Calculated properties

low-density amorphous InGaZnO4 (5.24 g/cm³), Ga atom (bonded to 4 O; 3.10 Å from the defect) at an O vacancy (charge +2; the missing O was bonded to 2 Ga and 1 Zn; nearest metals Zn at 2.8 Å, Ga at 3.0 Å, Ga at 3.1 Å, Ga at 3.1 Å and Zn at 3.1 Å)
functional: r2SCAN meta-GGA
remark: not checked against measurements; a learned potential made the glass; includes a lasting rearrangement of the glass; without the cell's charged background, about 0.2 eV higher per unit of positive charge; with the core hole its sign may differ
initial-state Ga 1s core-level shift (CLS) from the mean Ga binding energy in the defect-free film: 0.30 eV
Ga 1s binding energy shift without final-state effects, relative to the same atom in the absence of the defect: 0.00 eV